DFT results

crystal & space group & case & method & remark & defect formation energy [eV] \\
\hline
ordered Ge0.375Si0.625 & Amm2, orthorhombic & neutral germanium monovacancy (site 1 of 2), Ge-rich limit, 32-atom supercell & PET-MAD-S 1.6 (machine-learned potential) & - & 3.84 \\
SnTiS2Se2 & P3m1, trigonal & neutral selenium monovacancy (next to 3 Ti), 24-atom simulation cell, with respect to the elemental phases & vdW-DF & doubtful: it includes the strain energy of another functional's geometry & 2.16 \\
Nb3ZrC4 & R-3m, rhombohedral & neutral niobium monovacancy (site 2 of 2), 32-atom simulation cell, with respect to the elemental phases & PET-OMat-S (machine-learned potential) & - & 4.60 \\
TiTaAl4 & Amm2 & neutral Al vacancy (site 2 of 4), 36-atom cell, from the pure elements & rSCAN & doubtful: it includes the strain energy of another functional's geometry & 1.75 \\
WMoSe4 & P-6m2 & neutral W-on-Mo antisite, 24-atom cell, from the pure elements & DFT-LDA & doubtful: it includes the strain energy of another functional's geometry & 0.37 \\
MgHgSe2 & P3m1 & neutral Se-on-Hg antisite, 36-atom cell, from the pure elements & SevenNet-0+D3(BJ) (machine-learned potential) & - & 1.08 \\
ordered HgTe0.25S0.75 & P-43m, cubic & neutral tellurium monovacancy, 32-atom simulation cell, with respect to the elemental phases & DFT-LDA & doubtful: it includes the strain energy of another functional's geometry & 2.04 \\
Y4SeSTe4 & Imm2, orthorhombic & neutral interstitial oxygen, 30-atom simulation cell, with respect to the elemental phases & r²SCAN & - & -3.85 \\
calcite-type GaBO3 & R-3c & neutral B-on-Ga antisite, 40-atom cell, from the pure elements & PW91 & doubtful: it includes the strain energy of another functional's geometry & 1.33 \\
CaF2-type NiSi2 & - & neutral silicon self-interstitial, Si-rich limit, 24-atom supercell & optB88-vdW & doubtful: it includes the strain energy of another functional's geometry & 5.59 \\
face-centered cubic Ag & - & neutral interstitial carbon, 27-atom simulation cell, with respect to the elemental phases & r²SCAN & doubtful & 4.07 \\
TaNbW2C4 & P3m1 & neutral C vacancy (next to 3 Nb and 3 W), 32-atom cell, from the pure elements & MACE-MPA-0 (machine-learned potential) & - & 0.28 \\
Si3C2 & R-3m, rhombohedral & neutral carbon monovacancy (site 2 of 2), Si-rich limit, 40-atom supercell & SevenNet-l3i5 (machine-learned potential) & - & 2.21 \\
beta-CsCl & - & neutral cesium monovacancy, Cs-rich limit, 32-atom supercell & GGA-PBEsol & - & 5.22 \\
WTi2Si6 & C222, orthorhombic & neutral tungsten monovacancy, 36-atom simulation cell, with respect to the elemental phases & optB88-vdW & doubtful: it includes the strain energy of another functional's geometry & 3.07 \\
ordered Ge0.25Si0.75 & Cmcm, orthorhombic & neutral silicon self-interstitial, Si-rich limit, 32-atom supercell & GGA-PBEsol & doubtful & 3.06 \\